At the ωB97M-V//ωB97X-D3(BJ) level, the gas-phase dissociative electron attachment e⁻ + AsH2(OtBu) → AsH(OtBu) + H⁻ (remark: not checked against measurements) shows a thermochemical threshold energy at 0 K of 2.12 eV.